Simulation summary

ordered InTe0.5S0.5 in Pmn21; PBEsol; cell length a 4.194 Å; lattice parameter b 4.687 Å; cell parameter along the c axis 11.13 Å; density ρ 5.907 g/cm^3; average nearest-neighbour interatomic distance 2.628 Å; minimum distance from In to its nearest neighbors 2.540 Å